compound & symmetry & theory & magnitude of the spin contribution to the plutonium magnetic moment in the presence of SOC [Bohr magnetons] & total m$_s$ (with SOC) [μB per formula unit] \\
\hline
Tl$_4$CdPu$_3$O$_{12}$ & Im-3m & r2SCAN & 1.84 & 5.64 \\